Simulation summary

hydroxylated w-ZnO(0001) with a bridging OH coverage of 5.6 nm⁻², surface Zn atom (bonded to 3 O, and to O of the adsorbate; 1.2 Å below the adsorbate-free surface's top heavy atom) beside the adsorbed product of the step O-Sn(NMe2)3* + H2O → O-Sn(NMe2)2(OH)* + HNMe2 (earlier: Sn(NMe2)4 binds at O-H and loses NMe2 as HNMe2), adsorbed at an areal density of 0.92/nm²
functional: PBEsol ΔSCF on r2SCAN+rVV10 geometries
remark: its lab check passed, but had no case like this; the slab has an unscreened polarization field; the slab's own field lowers the top's lines by roughly 0.2 eV against the substrate's; the product may have lower forms
core-level Zn 2p3/2 binding-energy shift (relative to the substrate's own line): 0.01 eV